Simulation summary

Task: estimate the r2SCAN+rVV10 result for Ta2Pt3Se4S4 in Pbam.
Answer: density 8.54 g/cm³, energy above competing phases -17 meV/atom and cohesive energy 5.28 eV/atom

Q: What does r²SCAN give for hexagonal Pt$_6$AlSn$_5$ in P$\bar{6}$2m?
A: The density is 12.58 g/cm³, the energy above competing phases is 42 meV/atom, the cohesive energy is 5.15 eV/atom and the states at Fermi level is 0.35 per eV per atom.

Task: estimate the r²SCAN result for rhombohedral CaGa$_2$N$_2$ in R$\bar{3}$m.
Answer: density 5.22 g/cm³, energy above competing phases 15 meV/atom and cohesive energy 4.23 eV/atom

Q: What does r²SCAN give for tetragonal LiHfRh$_4$Ga$_2$ in P4/mmm?
A: The density is 10.91 g/cm³, the energy above competing phases is -44 meV/atom, the cohesive energy is 5.27 eV/atom and the states at Fermi level is 0.21 per eV per atom.

Q: What does r²SCAN give for HfZr2Ga in P4/mmm?
A: The density is 8.82 g/cm³, the energy above competing phases is 83 meV/atom, the cohesive energy is 5.46 eV/atom and the states at Fermi level is 0.70 per eV per atom.

Task: estimate the r2SCAN+rVV10 result for In4SbAs3 in Cmcm.
Answer: density 5.35 g/cm³, energy above competing phases 87 meV/atom and cohesive energy 3.05 eV/atom

Task: estimate the r2SCAN+rVV10 result for Sr4ZnPbN2 in Cmmm.
Answer: density 5.49 g/cm³, energy above competing phases 89 meV/atom, cohesive energy 3.44 eV/atom and states at Fermi level 0.01 per eV per atom

Q: What does r²SCAN give for trigonal BaNd$_2$Ir$_2$H$_{12}$Te in P$\bar{3}$m1?
A: The density is 6.81 g/cm³ and the energy above competing phases is -10 meV/atom.

Q: What does r2SCAN+rVV10 give for hexagonal K$_3$Rh$_9$In$_3$Sn$_8$ in P$\bar{6}$m2?
A: The density is 7.08 g/cm³, the energy above competing phases is 68 meV/atom, the cohesive energy is 4.35 eV/atom and the states at Fermi level is 0.73 per eV per atom.

Q: What does r²SCAN give for Li2GdHfNb20O32 in P1?
A: The density is 6.26 g/cm³, the energy above competing phases is 129 meV/atom and the cohesive energy is 6.69 eV/atom.

Task: estimate the r²SCAN result for hexagonal Lu$_5$Si$_3$C in P6$_3$/mcm.
Answer: density 8.94 g/cm³, energy above competing phases 29 meV/atom, cohesive energy 5.53 eV/atom and states at Fermi level 0.59 per eV per atom

Q: What does r²SCAN give for rhombohedral W$_2$O$_7$ in R3?
A: The density is 5.85 g/cm³, the energy above competing phases is 25 meV/atom and the cohesive energy is 6.01 eV/atom.